formula	symmetry	case	method	remark	result	expt.
monoclinic WMoS3Se	Cm, #8	isolated sheet, 2L	PBE+D3(BJ)	doubtful	EA 4.50 eV	-
monoclinic Nb2WMo2	C2/m, #12	(110) facet, 8.5 Å slab	PBE	-	E_surf 2.83 J/m^2	-
trigonal CoSO	P3m1, #156	isolated sheet, 1 layer thick	PBE+D3(BJ)	-	average distance from each atom to its closest neighbor 2.023 Å; vertical height h between the lowest and highest atoms 2.201 Å; lattice parameter a 3.011 Å	-
Al3PAs2	Imm2	neutral Al-on-As antisite, 30-atom cell	PBEsol	doubtful: the moment doesn't fit the electron count, so bands are partly filled on this k-mesh	net spin magnetic moment per cell 1.426 Bohr magnetons; maximum local spin moment 0.108 Bohr magnetons	-
Sn5Ge3	P-43m	Al substituting for Ge, 1 in 12	PBE	-	D(E) averaged from about 0.4 eV below to about 0.4 eV above EF 0.115 states/eV per atom	-
trigonal ordered In0.5Al0.5N	P3m1, #156	(11-20) facet, 8.3 Å slab	HSE06	-	calculated minimum direct energy gap 2.013 eV	In0.5Al0.5N (alloy, wurtzite, P63mc): optical gap 2.56 eV (film, sputtered on sapphire, degenerate n-type 10^20-10^21 cm-3, Burstein-Moss shifted)
tetragonal AgReO4	I4_1/a, #88	(001) facet, 5.8 Å slab	PBEsol	-	VBM depth below vacuum 7.08 eV	-
trigonal Al3AsSb2	P3m1, #156	-	HSE06	-	calculated widest gap in the density of states around EF 0.955 eV; calculated ε(lowest unoccupied) − ε(highest occupied) 0.955 eV	-